DFT results

We ran N12 on Rb3CoH6 in Fm-3m and found that its bulk modulus is 22 GPa.

We ran DFT (PBEsol) on WNi5Al4 in P4/mmm and found that its bulk modulus is 194 GPa.

We ran DFT (PBEsol) on Rh2CoBi in I4/mmm and found that its bulk modulus is 189 GPa.

We ran PET-OMAD-S (machine-learned potential) on Al₃Pd₂Y in P6/mmm and found that its bulk modulus is 111 GPa.

We ran DFT (PBEsol) on NbAgSi2 in P4/nmm and found that its bulk modulus is 162 GPa.

When N₄SiY₂Zn in I4̄2m (on the lattice of ZnY2GeN4) is calculated with DFT (PBEsol), the bulk modulus is 109 GPa.

We ran MEAM (force field) on Pt7Ni4 in P-1 and found that its bulk modulus is 248 GPa.

We ran DFT (r2SCAN) on GaIrMgNi in F4̄3m and found that its bulk modulus is 171 GPa.

We ran SevenNet-l3i5 (machine-learned potential) on Zr4N2SbS in P-6m2 (remark: doubtful: it relaxed to a cell whose proportions differ from the given one's by over 8%) and found that its bulk modulus is 166 GPa.

When C₆H₁₀ClNPbS₂ in P1̄ is calculated with PET-OMAD-S+D3(BJ) (machine-learned potential), the bulk modulus is 12 GPa.

We ran MACE-MPA-0 (machine-learned potential) on AgNiPd₆ in P4/mmm and found that its bulk modulus is 140 GPa.

We ran hybrid DFT (HSE06) on GaH₆Ru in R3̄ (remark: doubtful: it relaxed to a cell whose proportions differ from the given one's by over 8%) and found that its bulk modulus is 34 GPa.

We ran DFT (PBEsol) on AgO₂Y in R3̄m and found that its bulk modulus is 117 GPa.

We ran PET-OMat-S (machine-learned potential) on Ga5Bi2AsSb2 in I-4m2 and found that its bulk modulus is 41 GPa.

When AgAu in R3̄m is calculated with PET-OMat-S (machine-learned potential), the bulk modulus is 109 GPa.

We ran EAM (force field) on Fe₃Pt in P2/m and found that its bulk modulus is 243 GPa.

When Al₂S₄Te in C2/m is calculated with r2SCAN+D3(BJ), the bulk modulus is 22 GPa.

When AgIn₄Pt₂ in R3̄m (on the lattice of Ni2AgIn4) is calculated with DFT (r2SCAN), the bulk modulus is 147 GPa.

When NbPt in P4/nmm is calculated with DFT (r2SCAN), the bulk modulus is 226 GPa.

We ran PET-OMat-S (machine-learned potential) on Al₂PtSr in P2₁/m and found that its bulk modulus is 63 GPa.

We ran DFT (PBEsol) on PbRu₂Y₃ in P4/mmm and found that its bulk modulus is 82 GPa.

We ran hybrid DFT (HSE06) on Cs₂ScTe₄Y in P3̄m1 and found that its bulk modulus is 29 GPa.

When FeGeMn in Pmmn is calculated with DFT (LDA), the bulk modulus is 167 GPa.

When La₂MnO₆Zn in R3̄ is calculated with DFT (r2SCAN), the bulk modulus is 176 GPa.

Experiment gives Al (Fm-3m) a bulk modulus of 75.5 GPa (99.996% purity). When hcp Al in P63/mmc is calculated with DFT (r2SCAN), the bulk modulus is 88 GPa.

When CoNb₆ in I4/mmm is calculated with SevenNet-l3i5 (machine-learned potential), the bulk modulus is 175 GPa.

We ran MACE-MPA-0 (machine-learned potential) on AlC₂TiV₂ in P6₃/mmc and found that its bulk modulus is 211 GPa.

When Al₂As₄In₄PSb in Cm is calculated with MACE-MPA-0 (machine-learned potential), the bulk modulus is 58 GPa.

When Co6In5Al in Cmmm is calculated with DFT (PBEsol), the bulk modulus is 155 GPa.

We ran DFT (r2SCAN) on CoFeNi₆ in P4/mmm and found that its bulk modulus is 215 GPa.

When CuMg₂Ni in Fm3̄m is calculated with DFT (r2SCAN), the bulk modulus is 87 GPa.

We ran DFT (r2SCAN) on CdMgSe₂ in I4̄2d and found that its bulk modulus is 51 GPa.